{"compound": "LaNbS₄", "space_group": "I4₁/a, tetragonal", "method": "MACE-MPA-0 (machine-learned potential)", "lowest zone-center optical phonon frequency (negative if imaginary) [1/cm]": 59.07}
{"compound": "Sr5MgN2Sb2", "space_group": "I4/mmm", "method": "HSE06 hybrid DFT", "formation enthalpy [eV atom⁻¹]": -0.94}
{"compound": "RbTlGe₂Cl₆", "space_group": "R3, rhombohedral", "method": "DFT (PBEsol)", "formation enthalpy [eV atom⁻¹]": -1.14}
{"compound": "Lu₂Se₃", "space_group": "C2/c, monoclinic", "method": "DFT (PBEsol)", "calculated E_g^dir [eV]": 1.179}
{"compound": "Zn₂HgAsI₃", "space_group": "Pm, monoclinic", "method": "PET-OMAD-S (machine-learned potential)", "average volume per atom [Å³ per atom]": 33.4}
{"compound": "BaLaCuO4", "space_group": "I4mm", "system": "+3% biaxial strain in the (001) plane", "method": "PBEsol+DMFT", "largest long-lived d-shell local moment in the paramagnetic state [μB]": 0.150, "instantaneous d-shell moment (maximum over sites) [μB]": 0.936, "quasiparticle mass enhancement": 1.365}
{"compound": "Li₂MgSnSe₃S", "space_group": "P1, triclinic", "method": "DFT (PBEsol)", "lowest zone-center optical phonon frequency (negative if imaginary) [1/cm]": 65.62, "mean electronic dielectric constant ε_∞": 5.348, "orientationally averaged refractive index in the long-wavelength limit": 2.312}
{"compound": "MgZrIrGa", "space_group": "F4̄3m, cubic", "method": "EV93", "hole effective mass (harmonic mean over directions) [m₀]": 0.562}
{"compound": "La₄Pt₂Cu₅Ag", "space_group": "Fmm2, orthorhombic", "method": "BEEF-vdW", "formation enthalpy [eV atom⁻¹]": -0.52}
{"compound": "Mg₂VI₆", "space_group": "P3̄1m, trigonal", "method": "DFT-LDA", "average volume per atom [Å³ per atom]": 31.8}
{"compound": "GaAl₃As₂Sb₂", "space_group": "P4̄m2, tetragonal", "method": "PET-MAD-S 1.6 (machine-learned potential)", "B_0 [GPa]": 59}
{"compound": "SnSiC", "space_group": "P3̄m1, trigonal", "method": "HSE06 hybrid DFT", "modulus of rigidity (Hill average) [GPa]": 74.73, "Young's modulus E in the Hill approximation [GPa]": 182.3, "stiffness matrix element C11 [GPa]": 225.8, "stiffness matrix element C12 [GPa]": 50.59, "stiffness matrix element C13 [GPa]": 38.07, "stiffness matrix element C33 [GPa]": 271.1}
{"compound": "InAlWO6", "space_group": "P-31c", "system": "+1% biaxial strain in the (0001) plane", "method": "SCAN+rVV10", "average volume per atom [Å³ per atom]": 11.0}
{"compound": "SrOs₂O₆", "space_group": "P3̄1m, trigonal", "system": "+0.5% biaxial strain in the (0001) plane", "method": "r2SCAN meta-GGA", "(0001) out-of-plane strain [%]": -0.720}
{"compound": "BeCd3S4", "space_group": "P-43m", "method": "r2SCAN meta-GGA", "mean electronic dielectric constant ε_∞": 5.426, "orientationally averaged refractive index in the long-wavelength limit": 2.329, "double refraction (n_e − n_o)": 0.000}
{"compound": "ordered Mg₀.₅Zn₀.₅O", "space_group": "P4/mmm, tetragonal", "system": "+1.5% uniaxial strain along [110]", "method": "DFT-LDA", "E_strained − E_unstrained [meV per atom]": 1.331, "uniaxial stress (tension positive) [GPa]": 3.028}